Calculations on Ni3In (space group P63/mmc) with PBEsol+SOC yield a DOS near E$_F$ (about ±0.2 eV) of 1.151 states/eV per atom, a largest local spin magnetic moment μ$_{spin}$ of 0.168 μB and a largest magnitude of the atomic orbital moment μ$_L$ of 0.014 μB. With LDA, we obtain for Mo3IrRuAl3 (space group P3m1, trigonal) a DOS near E$_F$ (about ±0.2 eV) of 0.422 states/eV per atom. With HSE06, we obtain for MgYAu2 (space group P63/mmc) a DOS near E$_F$ (about ±0.2 eV) of 0.503 states/eV per atom. With PBEsol+SOC, we obtain for rhombohedral Sb (space group R-3m) (+1% biaxial strain in the (11-20) plane) (remark: doubtful: the k-mesh, or the interpolation on it, may be too coarse) a DOS near E$_F$ (about ±0.2 eV) of 0.068 states/eV per atom.